First-principles data

VSnSe$_{3}$Te [Cm] was studied in rev-vdW-DF2 (remark: doubtful), where its near-Fermi-level density of states (DOS, window half-width ≈ 0.2 eV) equals 0.612 states/eV per atom.
TiZnIn$_{2}$ [P4/mmm] was studied in HSE03, where its near-Fermi-level density of states (DOS, window half-width ≈ 0.2 eV) equals 0.291 states/eV per atom, its average Fermi velocity equals 6.704 10⁵ m/s, its Voigt–Reuss–Hill shear modulus equals 52.17 GPa, its Young's modulus (Voigt–Reuss–Hill average) equals 131.4 GPa, its C11 equals 166.7 GPa and its C12 equals 50.21 GPa.